{"formula": "NiSi2 (nickel disilicide)", "case": "{100}-microfaceted close-packed step (A step) on the (111) surface, fluorite phase, monolayer step from vicinal (223), unreconstructed 15.4 Å terraces topped by an intact Si-Ni-Si triple layer, edge termination ranked second in stability by PBEsol at the middle of the chemical potential range, its most undercoordinated atom Si with 5 neighbors, 1 extra Si per repeat unit beyond bulk and terraces", "xc": "r2SCAN+rVV10 on rescaled PBEsol geometries", "remark": "this method missed its lab check", "step formation energy per period at chemical potentials midway between the elemental limits [meV]": 1077, "E_step per unit length (μ midway between the pure-element limits) [meV/Å]": 283.4, "ledge energy per edge period in equilibrium with a pure nickel reservoir [meV]": 1349, "ledge energy per edge period in equilibrium with a pure silicon reservoir [meV]": 806}
{"formula": "Ru (ruthenium metal)", "sg": "P6_3/mmc, hexagonal", "case": "step along the [1-210] direction, of the type produced by an offcut toward (10-10), on the (10-11)-oriented surface, single-height step modelled by the stepped (30-32) surface without reconstruction, terraces 13.4 Å across ending in two closely spaced planes, edge termination ranked second in stability by PBEsol, whose most undercoordinated atom is 6-coordinate Ru", "xc": "LDA on rescaled PBEsol geometries", "remark": "the same calculation in r2SCAN+rVV10 missed its lab check; depends on the convention for the terraces' area, here their perpendicular projection", "step energy per repeat unit along the edge [meV]": 851, "formation energy per unit length of step edge [meV/Å]": 318.3}
{"formula": "Al (aluminium)", "sg": "Fm-3m, cubic", "case": "[010]-oriented step edge on the (100) face, no reconstruction, monolayer-high, from the (401) vicinal surface with 8.0 Å wide terraces", "xc": "PBEsol", "remark": "the same calculation in r2SCAN+rVV10 missed its lab check; not converged with the slab's thickness or the k-mesh", "step energy per repeat unit along the edge [meV]": 236, "formation energy per unit length of step edge [meV/Å]": 58.7}
{"formula": "NiAl (nickel monoaluminide)", "sg": "Pm-3m, cubic", "case": "[001]-oriented step edge on the (110) face, unreconstructed single-layer step, vicinal (210) surface, terrace width 6.1 Å, second most stable edge termination in PBEsol at mid-range chemical potentials, lowest-coordinated atom Ni (CN 8), deficit of 0.5 Al atoms per period relative to bulk and terraces", "xc": "LDA on rescaled PBEsol geometries", "remark": "the same calculation in r2SCAN+rVV10 missed its lab check", "step formation energy per period at chemical potentials midway between the elemental limits [meV]": 998, "E_step per unit length (μ midway between the pure-element limits) [meV/Å]": 351.6, "ledge energy per edge period in equilibrium with a pure nickel reservoir [meV]": 643, "ledge energy per edge period in equilibrium with a pure aluminum reservoir [meV]": 1353}
{"formula": "TiN (titanium mononitride)", "sg": "Fm-3m, cubic", "case": "[011]-oriented step edge on the (100) face, unreconstructed single-layer step, vicinal (9 -1 1) surface, terrace width 13.4 Å, second most stable edge termination in PBEsol at mid-range chemical potentials, lowest-coordinated atom Ti (CN 3), deficit of 0.5 N atoms per period relative to bulk and terraces", "xc": "r2SCAN+rVV10 on rescaled PBEsol geometries", "remark": "this method missed its lab check; run without spin, though a magnetic state lies lower", "step formation energy per period at chemical potentials midway between the elemental limits [meV]": 1445, "E_step per unit length (μ midway between the pure-element limits) [meV/Å]": 482.6, "ledge energy per edge period in equilibrium with a pure titanium reservoir [meV]": 422, "ledge energy per edge period in equilibrium with a pure nitrogen reservoir [meV]": 2468}
{"formula": "Mo (molybdenum)", "sg": "Im-3m, cubic", "case": "step along the [0-11] direction, of the type produced by an offcut toward (100), on the (211)-oriented surface, no reconstruction, monolayer-high, from the (411) vicinal surface with 4.5 Å wide terraces", "xc": "PBEsol", "remark": "the same calculation in r2SCAN+rVV10 missed its lab check; depends on the convention for the terraces' area, here their perpendicular projection", "step energy per repeat unit along the edge [meV]": 409, "formation energy per unit length of step edge [meV/Å]": 92.6}
{"formula": "RuAl (ruthenium monoaluminide)", "sg": "Pm-3m, cubic", "case": "step running parallel to [011] on Al-terminated (100) terraces, unreconstructed, one layer high, from the vicinal (2 -1 1) surface with terraces 4.2 Å wide, second lowest-energy edge termination in PBEsol at midway chemical potentials, whose least coordinated atom is Al with 4 neighbours, with 1 more Al atom per period than the crystal and its terraces would have", "xc": "LDA on rescaled PBEsol geometries", "remark": "the same calculation in r2SCAN+rVV10 missed its lab check", "step formation energy per period at chemical potentials midway between the elemental limits [meV]": 1884, "E_step per unit length (μ midway between the pure-element limits) [meV/Å]": 449.9, "ledge energy per edge period in equilibrium with a pure ruthenium reservoir [meV]": 2512, "ledge energy per edge period in equilibrium with a pure aluminum reservoir [meV]": 1256}
{"formula": "MoSi2 (moly disilicide)", "case": "[001]-oriented step edge on the (110) face, C11b structure, unreconstructed, one layer high, from the vicinal (530) surface with terraces 9.0 Å wide", "xc": "PBEsol", "remark": "the same calculation in r2SCAN+rVV10 missed its lab check", "step energy per repeat unit along the edge [meV]": 1295, "formation energy per unit length of step edge [meV/Å]": 165.6}
{"formula": "CoSi2 (cobalt disilicide)", "case": "loosely packed step along the [11-2] direction on the (111) facet, CaF2-type, no reconstruction, vicinal (153) with 5.6 Å wide terraces ending in a complete Si-Co-Si trilayer, step one trilayer high, lowest-energy edge (PBEsol, mid-range μ), minimum edge CN = 5 on Si, +1 Si per period vs. bulk plus terraces", "xc": "PBEsol", "remark": "the same calculation in r2SCAN+rVV10 missed its lab check", "step formation energy per period at chemical potentials midway between the elemental limits [meV]": 1404, "E_step per unit length (μ midway between the pure-element limits) [meV/Å]": 215.8, "ledge energy per edge period in equilibrium with a pure cobalt reservoir [meV]": 1842, "ledge energy per edge period in equilibrium with a pure silicon reservoir [meV]": 967}
{"formula": "WSi2", "case": "step along [1-10] on the (110) surface, C11b structure, unreconstructed, one layer high, from the vicinal (3 3 -2) surface with terraces 11.7 Å wide, third lowest-energy edge termination in PBEsol at midway chemical potentials, whose least coordinated atom is W with 5 neighbours, with 1 fewer Si atom per period than the crystal and its terraces would have", "xc": "PBEsol", "remark": "the same calculation in r2SCAN+rVV10 missed its lab check; the unreconstructed terrace may be unstable against steps", "step formation energy per period at chemical potentials midway between the elemental limits [meV]": 1856, "E_step per unit length (μ midway between the pure-element limits) [meV/Å]": 409.5, "ledge energy per edge period in equilibrium with a pure tungsten reservoir [meV]": 1520, "ledge energy per edge period in equilibrium with a pure silicon reservoir [meV]": 2191}
{"formula": "Cu (copper)", "sg": "Fm-3m, cubic", "case": "loosely packed step along the [11-2] direction on the (111) facet, no reconstruction, monolayer-high, from the (354) vicinal surface with 10.1 Å wide terraces", "xc": "PBEsol", "remark": "the same calculation in r2SCAN+rVV10 missed its lab check", "step energy per repeat unit along the edge [meV]": 614, "formation energy per unit length of step edge [meV/Å]": 140.6}
{"formula": "Rh (metallic rhodium)", "sg": "Fm-3m, cubic", "case": "[010]-oriented step edge on the (100) face, no reconstruction, monolayer-high, from the (401) vicinal surface with 7.5 Å wide terraces", "xc": "r2SCAN+rVV10 on rescaled PBEsol geometries", "remark": "this method missed its lab check", "step energy per repeat unit along the edge [meV]": 443, "formation energy per unit length of step edge [meV/Å]": 116.7}